Simulation summary

[PBEsol] LiZrNiIn (No. 216), neutral nickel antisite on the indium site (Ni_In), 32 atoms/cell (remark: doubtful: the moment doesn't fit the electron count, so bands are partly filled on this k-mesh): total magnetization of the cell = 1.742 Bohr magnetons, largest atomic spin magnetic moment = 0.625 Bohr magnetons
[r2SCAN] In2Al2PAs3 (Cmm2): cell volume per atom = 24.8 Å³/atom
[PBEsol+DMFT] TiNbO4 (100) (No. 51), thickness t = 7.8 Å: theoretical band gap = 0.38 eV
[r²SCAN+D4] Ga2Se5 (No. 12) (remark: doubtful: it includes the strain energy of another functional's geometry): formation energy = -0.46 eV atom⁻¹